Computed values

Compound, Symmetry, System, Theory, Remark, ¹⁴N HFC principal value A_ii (lowest in magnitude) [MHz], Nitrogen-14 hyperfine interaction tensor eigenvalue with the middle absolute value [MHz], A(¹⁴N) principal value (largest in magnitude) [MHz], Core-polarization contribution to the ¹⁴N isotropic hyperfine coupling constant [MHz]
2H-aluminum nitride, -, "native nitrogen interstitial, charge +1, spin 1, about Cs symmetry, nucleus: N with 4 Al at 1.84 to 1.91 Å, 2.78 Å from the atom with the most spin, mean of 6 alike", HSE, -, 1.81, 1.85, 4.46, -0.71
β-Si3N4, P63/m, "Mg on Si's site, charge -1, spin 1/2, about Cs symmetry, nucleus: N with 3 Si at 1.72 to 1.74 Å, 2.76 Å from the atom with the most spin, mean of 2 alike", HSE, -, -0.46, -0.47, 3.41, -1.09
hexagonal gallium(III) nitride, -, "gallium-site arsenic, charge +1, spin 1/2, about C3v symmetry, nucleus: N with 3 Ga at 1.93 Å and 1 As at 2.16 Å, with the most spin", HSE, this charge is never the stable one, 85.9, 85.9, 138, -16.7
orthorhombic disilicon dinitride oxide, Cmc21, "antisite oxygen on the nitrogen sublattice, charge 0, spin 1/2, about C1 symmetry, nucleus: N with 3 Si at 1.73 to 1.74 Å, 2.67 Å from the atom with the most spin", HSE, this charge is never the stable one, 5.92, 5.94, 13.6, -2.25
low quartz (silicon dioxide), -, "phosphorus-nitrogen pair (P_Si–N_O), charge -1, spin 1/2, about C1 symmetry, nucleus: N with 1 P at 1.56 Å and 1 Si at 1.63 Å, part of the defect, 1.56 Å from the atom with the most spin", HSE, this charge is never the stable one, 8.24, 8.60, 16.4, -2.16
baddeleyite-type hafnium dioxide, -, "nitrogen-hydrogen pair (N_i–H_i), charge -1, spin 1/2, about C1 symmetry, nucleus: N with 1 H at 1.01 Å and 3 Hf at 2.21 to 2.32 Å, part of the defect and with the most spin", HSE, this charge is never the stable one, -2.61, -3.71, 87.7, -30.6
β-Ga2O3, C2/m, "N on O's site next to a vacancy of Ga, charge +3, spin 1/2, on the Ga site with 4 O at a mean 1.84 Å and the O site with 3 Ga at a mean 1.91 Å, about Cs symmetry, nucleus: N with 3 O at 1.32 to 1.33 Å, part of the defect and with the most spin", HSE, -, 91.8, 92.5, 186, -28.9
monoclinic IGZO, P2/m, "oxygen-site nitrogen, Ga and Zn ordered in rows, charge 0, spin 1/2, on the O site with 2 Ga and 2 Zn at a mean 2.03 Å, about Cs symmetry, nucleus: N with 2 Ga at 1.92 Å and 1 Zn at 1.98 Å, part of the defect and with the most spin", HSE, -, -7.99, -8.01, 109, -40.0
diamond cubic silicon, Fd-3m, "nitrogen-tin pair (N_i–Sn_Si), charge 0, spin 1/2, about Cs symmetry, nucleus: N with 3 Si at 1.73 to 1.76 Å, part of the defect, 1.73 Å from the atom with the most spin", HSE, sensitive to the k-mesh, 0.22, 0.37, 2.18, -0.29